DFT results

Pnma SrGd2O4(001) on Cmc21 Sr2Nb2O7(010) by r2SCAN+rVV10 -> ideal work of separation (W_sep) 0.806 J/m², minimum distance across the interface d_min 2.34 Å, interface dipole potential 0.335 eV
Fm-3m niobium nitride (100)/Pm-3m lanthanum aluminate (110) by r2SCAN+rVV10 (remark: this method failed a lab check: work of separation) -> ideal work of separation (W_sep) 1.65 J/m²
Fm-3m Ag(111) on R-3c Al2O3(01-12) by r2SCAN+rVV10 (remark: this method failed a lab check: work of separation) -> ideal work of separation (W_sep) 0.874 J/m²
R3m nickel(II) sulfide (02-21)/Cmc21 barium zinc fluoride (010) by r2SCAN+rVV10 (remark: this method failed a lab check: work of separation) -> ideal work of separation (W_sep) 0.369 J/m²